Computed values

At the SCAN level, ordered Hg₀.₅Zn₀.₅S₀.₅Se₀.₅ (P6₃mc) shows an electron effective mass m* of 0.06 m₀. According to HLE17, RbAlPH (P6₃mc) has an electron effective mass m* of 0.47 m₀.